{"compound": "silanol-terminated α-quartz SiO₂(0001) slab (geminal SiOH: 9.7 nm⁻²)", "system": "C atom (bonded to 3 H and In; one of 3 alike) of intact adsorbed InMe3, areal coverage of 0.70 per square nanometer", "method": "PBEsol ΔSCF on r2SCAN+rVV10 geometries", "remark": "not checked against measurements", "C 1s core-level shift relative to C bonded to 3 H and In in gas-phase InMe3 [eV]": -0.78}
{"compound": "OH-terminated amorphous HfO₂ (6.7 OH nm⁻²)", "system": "C atom (in CO2; bonded to 2 O, and to O of the surface) of reacted CO2 (turned into CHO3 (with OH from the slab, on Hf)), areal coverage of 0.84 per square nanometer", "method": "PBEsol ΔSCF on r2SCAN+rVV10 geometries", "remark": "not checked against measurements; one small patch, and a learned potential made the glass; other products may be lower; less sure, as electrons probably drifted into a level that the hole pulls down", "EB(C 1s) − EB(C 1s of C bonded to 2 O in gas-phase CO₂) [eV]": -3.45}
{"compound": "pristine Ru(0001)", "system": "C atom (bonded to 3 H and N; one of 8 alike) of intact adsorbed Mo(NMe2)4, areal coverage of 0.99 per square nanometer", "method": "PBEsol ΔSCF on r2SCAN+rVV10 geometries", "remark": "not checked against measurements", "core-level C 1s binding-energy shift (relative to C bonded to 3 H and N in gaseous Mo(NMe2)4, after adding the adsorbate-free surface's work function) [eV]": 0.05}
{"compound": "0.25 ML O(fcc)/Ir(111)-(2×2)", "system": "C atom (in C10H9Ru; bonded to 2 C and Ru, and to Ir of the surface) of the adsorbed product of the step RuCp2 → C10H9Ru* + H* (RuCp2 dissociates at a C-H bond of a ring), areal coverage of 0.98 per square nanometer", "method": "RPBE ΔSCF on r2SCAN+rVV10 geometries", "remark": "not checked against measurements; the product may have lower forms", "ΔBE(C 1s) vs. C bonded to H, 2 C and Ru in RuCp2(g) after adding Φ of the adsorbate-free surface [eV]": -0.86}
{"compound": "diamond (C)", "system": "substitutional Ge (Ge_C), charge 0, atom: C with 3 C at 1.51 Å and 1 Ge at 1.77 Å, 1.8 Å from the defect", "method": "r2SCAN ΔSCF", "remark": "such values missed their lab check; r2SCAN's shift here is over 25% off that measured for like bonds", "C 1s core-level binding energy shift from the defect-free crystal [eV]": -1.09, "initial-state term of ΔEB(C 1s) (defective minus perfect crystal) [eV]": -1.05, "core-hole screening component of the carbon 1s XPS chemical shift vs. the defect-free crystal [eV]": -0.04}
{"compound": "hydroxylated α-Al₂O₃(0001) termination with 15.3 μ-OH/nm²", "system": "C atom (in C5HF6O2, which has no bond to the surface; bonded to 3 F and C; one of 2 alike) of reacted hexafluoroacetylacetone (enol) (split into C5HF6O2 (with no bond to the surface) and H (on O)), areal coverage of 0.73 per square nanometer", "method": "HSE06 ΔSCF on r2SCAN+rVV10 geometries", "remark": "not checked against measurements; other products may be lower", "C 1s binding energy shift relative to gas-phase Hhfac (C bonded to 3 F and C, at 1.32, 1.34, 1.35 and 1.54 Å from its heavy neighbors) [eV]": -2.27}
{"compound": "pristine Co(0001)", "system": "C atom (bonded to 2 O and C) of intact adsorbed acetic acid, areal coverage of 1.19 per square nanometer", "method": "PBEsol ΔSCF on r2SCAN+rVV10 geometries", "remark": "not checked against measurements", "vacuum-referenced C 1s binding-energy shift (work function of the adsorbate-free surface added) vs. gas-phase AcOH (C bonded to 2 O and C) [eV]": -2.57}
{"compound": "pristine Mo(110)", "system": "C atom (in CF; bonded to F, and to 4 Mo of the surface) of reacted CF2 (split into CF (on Mo) and F (on Mo)), areal coverage of 0.89 per square nanometer", "method": "r2SCAN ΔSCF on r2SCAN+rVV10 geometries", "remark": "not checked against measurements; other products may be lower", "EB(C 1s) + Φ(adsorbate-free surface) − EB(C 1s of C bonded to 2 F in gas-phase CF₂) [eV]": -9.23, "initial-state C 1s CLS vs C bonded to 2 F in CF₂(g), after adding Φ of the adsorbate-free surface [eV]": -3.06, "relaxation contribution to the C 1s chemical shift relative to C bonded to 2 F in the free CF₂ molecule, after addition of the adsorbate-free substrate's work function [eV]": -6.17}
{"compound": "pristine am-InGaZnO₄ surface", "system": "C atom (bonded to 3 H and C; 0.5 Å above the adsorbate-free surface's top heavy atom; one of 3 alike) of intact adsorbed Si(OEt)4, areal coverage of 0.86 per square nanometer", "method": "r2SCAN ΔSCF on r2SCAN+rVV10 geometries", "remark": "not checked against measurements; one small patch, and a learned potential made the glass; at best metastable, as a reacted form is lower", "core-level C 1s binding-energy shift (relative to C bonded to 3 H and C in gaseous Si(OEt)4) [eV]": -0.23, "initial-state part of the C 1s shift (relative to C bonded to 3 H and C in gaseous Si(OEt)4) [eV]": 0.94, "final-state (screening) part of the C 1s shift (relative to C bonded to 3 H and C in gaseous Si(OEt)4) [eV]": -1.17}
{"compound": "bare m-ZrO₂(1̄11) surface", "system": "C atom (in C5H7O2; bonded to H and 2 C) of reacted acetylacetone (enol) (split into C5H7O2 (on Zr) and H (on O)), areal coverage of 0.75 per square nanometer", "method": "PBEsol ΔSCF on r2SCAN+rVV10 geometries", "remark": "not checked against measurements; other products may be lower", "C 1s CLS vs. gaseous acetylacetone (C site bonded to H and 2 C) [eV]": -0.78}
{"compound": "Si(100)-(2×1) with two Cl atoms per dimer, one at each end", "system": "C atom (in C2H4; bonded to 2 H and C, and to Si of the surface; one of 2 alike) of reacted C2H4 (inserted into a surface Si-Si bond), areal coverage of 0.85 per square nanometer", "method": "r2SCAN ΔSCF on r2SCAN+rVV10 geometries", "remark": "not checked against measurements; other products may be lower", "C 1s XPS chemical shift referenced to the C atom bonded to C and 2 H in the free C₂H₄ molecule [eV]": -1.33, "initial-state contribution to the C 1s core-level shift relative to C bonded to 2 H and C in gas-phase C₂H₄ [eV]": 1.13, "ΔBE_final-state(C 1s) vs. C bonded to 2 H and C in C₂H₄(g) [eV]": -2.46}
{"compound": "clean RuAl(110) surface", "system": "C atom (bonded to H, 2 C and Ru; one of 8 alike) of intact adsorbed RuCp2, areal coverage of 1.00 per square nanometer", "method": "r2SCAN ΔSCF on r2SCAN+rVV10 geometries", "remark": "not checked against measurements; at best metastable, as a reacted form is lower; the hole is probably overscreened in this small cell; a charge-transfer final state, so the main line may lie higher", "ΔBE(C 1s) vs. C bonded to H, 2 C and Ru in RuCp2(g) after adding Φ of the adsorbate-free surface [eV]": -0.02, "final-state (screening) part of the C 1s shift (relative to C bonded to H, 2 C and Ru in gaseous RuCp2, after adding the adsorbate-free surface's work function) [eV]": -1.36}